Br2CdClRb (space group P2_1/m, #11)
functional: r2SCAN
shortest distance from Br to its first shell of neighbours: 2.794 Å
longest distance from Br to its first shell of neighbours: 2.923 Å

BrHSeTl2 (space group P2_1/m, #11)
functional: r2SCAN
shortest distance from Br to its first shell of neighbours: 3.124 Å
longest distance from Br to its first shell of neighbours: 3.124 Å

Br2CdFTl (space group P2_1/m, #11)
functional: r2SCAN+rVV10
shortest distance from Br to its first shell of neighbours: 2.718 Å
longest distance from Br to its first shell of neighbours: 2.854 Å

Na2TlInBr4 (space group P2/m)
functional: HSE06
shortest distance from Br to its first shell of neighbours: 3.040 Å
longest distance from Br to its first shell of neighbours: 3.342 Å